Simulation summary

| compound | system | theory | remark | reactive sticking coefficient at 300 °C (log10) |
|---|---|---|---|---|
| elimination of one (CH3)3CN ligand from surface-bound Mo((CH3)3CN)2(N(CH3)2)2, leaving Mo((CH3)3CN)(N(CH3)2)2* and (CH3)3CN* on Mo(110) with a 14.3 Zn/nm² precoverage | lateral cell area: 1.75 nm² | harmonic transition-state theory on RPBE//rev-vdW-DF2 | may be too fast, as any rise to the separated fragments isn't counted | -47.5 |